vdW-DF run on AlGa₅Ni₂Ru₄ (I4mm) (remark: doubtful: it includes the strain energy of another functional's geometry) finished: mixing energy relative to Ru₂NiAl₃ and Ru₂NiGa₃ in the P4/mmm structure = 1.410 meV per atom